With ωB97M-V/SMD//B3LYP-D4, we obtain for the first reaction intermediate formed when HF breaks the Ga-As bond of Ga(OH)2(H2O)-AsH2 (a model cluster for GaAs) in water (1 further explicit water, etchant at 1 mol/L, a path on which the metal first binds the new group; at this point: with the bond whole and a new group other than water on the metal) a Wiberg bond order between the central Ga and the leaving As of 0.98, a q_IAO(central Ga) of 1.12 e, an IAO charge q(As) of the leaving atom of -0.11 e and a Ga-F Wiberg bond order (new bond) of 0.55.